First-principles data

Calculations on Mn6FeRu intermetallic (Cmmm, #65) with r²SCAN yield a ⟨V_Bader⟩(Mn) of 12.7 Å³, a ⟨V_Bader⟩(Fe) of 14.2 Å³ and a ⟨V_Bader⟩(Ru) of 18.6 Å³.

With r²SCAN, we obtain for EuNb2V2O11 (europium niobium vanadium oxide) (R-3m, #166) a ⟨V_Bader⟩(Eu) of 17.9 Å³, a ⟨V_Bader⟩(Nb) of 9.1 Å³, a ⟨V_Bader⟩(V) of 7.6 Å³ and a ⟨V_Bader⟩(O) of 16.2 Å³.

With r2SCAN+rVV10, we obtain for CuTi2Te4 (copper titanium telluride) (Fd-3m, #227) a ⟨V_Bader⟩(Cu) of 16.3 Å³, a ⟨V_Bader⟩(Ti) of 11.5 Å³ and a ⟨V_Bader⟩(Te) of 35.3 Å³.

Calculations on C6H16Cl4N4Pt (P2_1/c, #14) with r2SCAN+rVV10 yield a ⟨V_Bader⟩(N) of 15.5 Å³, a ⟨V_Bader⟩(H) of 5.2 Å³, a ⟨V_Bader⟩(Pt) of 13.7 Å³, a ⟨V_Bader⟩(C) of 8.0 Å³ and a ⟨V_Bader⟩(Cl) of 29.9 Å³.

With r2SCAN+U, we obtain for Ca2CeVO6 (calcium cerium vanadium oxide) (P2_1/c, #14) a ⟨V_Bader⟩(Ca) of 11.8 Å³, a ⟨V_Bader⟩(Ce) of 15.2 Å³, a ⟨V_Bader⟩(V) of 6.9 Å³ and a ⟨V_Bader⟩(O) of 13.6 Å³.

Calculations on YCu8Zn3 (P3m1) with r²SCAN yield a ⟨V_Bader⟩(Y) of 14.2 Å³, a ⟨V_Bader⟩(Cu) of 13.4 Å³ and a ⟨V_Bader⟩(Zn) of 14.3 Å³.

Calculations on Mg3PtAl3Ge2 (P-62m) with r²SCAN yield a ⟨V_Bader⟩(Mg) of 6.2 Å³, a ⟨V_Bader⟩(Pt) of 39.8 Å³, a ⟨V_Bader⟩(Al) of 9.0 Å³ and a ⟨V_Bader⟩(Ge) of 36.0 Å³.

With r2SCAN+rVV10, we obtain for Sr2CdP2 (strontium cadmium phosphide) (Cmc2_1, #36) a ⟨V_Bader⟩(Sr) of 20.1 Å³, a ⟨V_Bader⟩(Cd) of 21.7 Å³ and a ⟨V_Bader⟩(P) of 35.9 Å³.

Calculations on FeCo6Zn (P-6m2) with r²SCAN yield a ⟨V_Bader⟩(Fe) of 10.7 Å³, a ⟨V_Bader⟩(Co) of 11.2 Å³ and a ⟨V_Bader⟩(Zn) of 11.1 Å³.

Calculations on Ni4Pd4Cu5 intermetallic (I4/m, #87) with r²SCAN yield a ⟨V_Bader⟩(Ni) of 11.1 Å³, a ⟨V_Bader⟩(Pd) of 15.2 Å³ and a ⟨V_Bader⟩(Cu) of 11.0 Å³.

With r²SCAN, we obtain for TlPdPu2S4 (thallium palladium plutonium sulfide) (Cmcm, #63) a ⟨V_Bader⟩(Tl) of 29.0 Å³, a ⟨V_Bader⟩(Pd) of 18.9 Å³, a ⟨V_Bader⟩(Pu) of 20.0 Å³ and a ⟨V_Bader⟩(S) of 26.2 Å³.

With r²SCAN, we obtain for ClO3SeY (Pnma, #62) a ⟨V_Bader⟩(Y) of 12.7 Å³, a ⟨V_Bader⟩(Se) of 16.5 Å³, a ⟨V_Bader⟩(Cl) of 33.8 Å³ and a ⟨V_Bader⟩(O) of 16.1 Å³.